1. ZnF2(110) slab, reaction ZnBr* + F* → Zn vacancy + ZnFBr(g) at a top Zn atom (originally bonded to 5 F), 1.65 nm² supercell: rev-vdW-DF2//r2SCAN+rVV10 (remark: not checked against measurements) E_des of the etch product 2.76 eV
2. amorphous 1:3:2 indium-gallium-zinc oxide, O vacancy (charge +1; the missing O was bonded to 2 Ga and 2 Zn; nearest metals Zn at 1.4 Å, Ga at 1.8 Å, Zn at 2.3 Å, Ga at 2.3 Å and Ga at 3.4 Å): HSE06 on r2SCAN geometries (remark: not checked against measurements; a learned potential made the glass; this form is never the stable one in HSE06) rms EPR linewidth ΔB_rms (whole pattern, In, Ga and H hyperfine structure) 94.2 mT, overall ESR hyperfine broadening from In, Ga and H nuclei (standard deviation σ, single dominant nucleus excluded) 4.6 mT, spin delocalization (participation ratio, fraction of the ~170-atom cell) 0.035
3. B-tantalum(V) oxide in C2/c, platinum interstitial defect (Pt_i): DD-RSH-CAM shortest Pt–O bond length, q = +6 1.92 Å, shortest Pt–O bond length, q = +5 1.93 Å, shortest Pt–O bond length, q = +4 1.93 Å, shortest Pt–O bond length, q = +2 1.98 Å, shortest Pt–O bond length, q = 0 1.96 Å
4. amorphous 1:2:1 indium-gallium-zinc oxide, O atom (bonded to 1 In and 2 Ga at 1.82 to 2.16 Å), melt-quench model no. 1, without defects: r2SCAN meta-GGA (remark: such values missed their lab check; a learned potential made the glass) ¹⁷O quadrupole coupling C_Q (eQV_zz/h) 5.85 MHz, asymmetry ηQ of the quadrupole coupling tensor 0.18
5. amorphous SiO2 with a surface Si-CH3 density of 4.1 nm⁻², F atom (bonded to C of the surface) of reacted F2 (split into F (on Si) and CH3F (with CH3 from the slab, with no bond to the surface)), surface concentration Γ = 0.69 nm⁻²: PBEsol ΔSCF on r2SCAN+rVV10 geometries (remark: not checked against measurements; one small patch, and a learned potential made the glass; other products may be lower) F 1s binding energy shift relative to F bonded to F in gas-phase F2 -5.79 eV
6. amorphous Si3N4 surface with 4.3 NH2 nm⁻² and 4.3 NH nm⁻², inhibitor layer of (3-aminopropyl)triethoxysilane (bound by APTES → SiC9H22NO3* + H*, opening a bond of the surface), surface cell area 1.16 nm²: rev-vdW-DF2//r2SCAN+rVV10 (remark: r2SCAN+rVV10 missed its lab check on layers' densities and losses; one patch of a glass that a learned potential made; sensitive to the site; the slab has a lower form; this layer may not form) reaction energy per additional molecule on increasing the coverage from 0 to 0.9 nm⁻² -1.39 eV, reaction energy per additional molecule on increasing the coverage from 0.9 to 1.7 nm⁻² -1.67 eV, reaction energy per additional molecule on increasing the coverage from 1.7 to 2.6 nm⁻² -0.73 eV
7. Ti–Sn pair (neutral atoms, isolated), lowest electronic state found, positive when Sn carries the partial positive charge: scalar-relativistic r2SCAN net electric dipole at a pair distance of 0.25 Å 0.14 D, net electric dipole at a pair distance of 0.3 Å 1.93 D, net electric dipole at a pair distance of 0.35 Å 1.41 D, net electric dipole at a pair distance of 0.4 Å -2.27 D, net electric dipole at a pair distance of 0.45 Å -2.76 D, net electric dipole at a pair distance of 0.5 Å -5.02 D
8. gas-phase dissociative ionization e⁻ + BH2(NHMe) → BH2 + NHMe⁺ (rearranged) + 2 e⁻: B2GP-PLYP-D3(BJ)//ωB97X-D3(BJ) (remark: not checked against measurements) thermodynamic threshold (T = 0 K) 11.75 eV
9. P substituting for Al at the Σ3 (111)[1-10] symmetric tilt grain boundary in RhAl with the CsCl structure, 0.61 nm² per solute atom: RPBE (remark: not checked against measurements; the fracture surfaces are metastable) effect of solute on work of separation, per solute atom, Rice-Wang (positive = cohesion-enhancing, negative = embrittling), ground-state solute site on either fracture surface -1.46 eV
10. HexSH adsorbed on bare β-Mo2N(001), coverage 0.69 per nm², reacted: split into C6H13S (on Mo) and H (on Mo), 1 S-H bond opened: rev-vdW-DF2 (remark: the same calculation in r2SCAN+rVV10 missed its lab check; the surface is metastable, as it has a lower form; other products may be lower) ΔE_ads, reactive, from the gas phase (exothermic < 0) -3.16 eV
11. the reaction cyclo[CH2CH2CH2CH2CH2CH2]* → cyclo[CH2CH2CH2CH2CH2CH]* + H* on Mo(321): rev-vdW-DF2 breaking C-H bond distance at the TS 1.55 Å, magnitude of the imaginary frequency at the transition state in the rigid-slab approximation 914 cm-1, total net Bader charge of the adsorbed species in the TS geometry -0.36 e, zero-point energy contribution to the forward activation barrier -0.20 eV
12. cobalt metal in P6_3/mmc, free-standing [0001] NW (diameter 0.58 nm), 10 atoms/cell, 300 K, I ∥ wire axis: DFT (PBEsol) (remark: not checked against measurements; a lower magnetic state may have been missed) ballistic Landauer conductance 5.41 G₀, ballistic conductance per unit cross-sectional area 1.61 ×10¹⁵ S/m², area-normalized ballistic conductance relative to bulk 1.16, σ/σ_bulk (same constant τ) 1.26, majority-spin fraction of the ballistic conductance 46 %
13. amorphous SiN:H containing 20 at.% hydrogen (modeled as Si44N62H26), one Ar atom, bottleneck in one glass cell, ring composition 8 Si + 8 N, center-to-nearest-atom distance 1.36 Å in the unperturbed host, shortest contact r(Ar···H) = 2.22 Å: r2SCAN+rVV10 (remark: the glass is a bond-switching model) diffusion jump length λ 4.6 Å, maximum net displacement of a glass atom in the jump over the barrier 0.4 Å, single-hop migration barrier from the shallower site (coarser settings) 1.64 eV, saddle-point energy of that single hop relative to its lower-energy endpoint (lower-precision settings) 2.44 eV
14. Si in Fd-3m, cleavage through a sheet of Sn on Si sites in the (111) plane, 1.95 Sn per nm² or 1 per 4 primitive cells of the plane, neutral cell, cut between atomic planes 2.36 Å apart: r2SCAN+rVV10 on r2SCAN geometries (remark: not checked against measurements) change in rigid work of separation per Sn atom relative to the pure crystal -0.37 eV, maximum traction under rigid separation (estimated at the r2SCAN peak-traction opening) 21.8 GPa, estimated change in peak cohesive stress (σ_max − σ_max,pure)/σ_max,pure at the r2SCAN peak-traction opening -4.1 %
15. 4H-carborundum, calcium-for-silicon substitution (Ca_Si), +1 charge state with 3 unpaired electrons, at the Si k site of the 4H polytype: r2SCAN + T-matrix (remark: not checked against measurements; the defect's scattering is probably a little low; a weak resonance can come from the cell's size; leaves out scattering by the defect's spin or reorientation) ν_res for phonon scattering 4.0 THz
16. polar Pca2₁ phase of ZrO2 with 6.25 cat.% Ce, (001) epitaxial film, -2% biaxial strain, alloy modeled by one Zr30Ce2O64 SQS, polarization reversal of 32 formula units along the lowest path found without constraints: DFT-LDA (remark: not checked against measurements) switching barrier Eb 21.0 meV per formula unit